{"formula": "tetragonal BaIrNiAs2", "sg": "I-4m2, No. 119", "xc": "DFT-PBEsol", "lowest q = 0 optical phonon frequency ν_opt (minus sign if imaginary) [cm⁻¹]": 80.79}
{"formula": "rhombohedral CaIn2SnO6", "sg": "R3, No. 146", "xc": "DFT (LDA)", "ΔHf [eV/atom]": -2.24}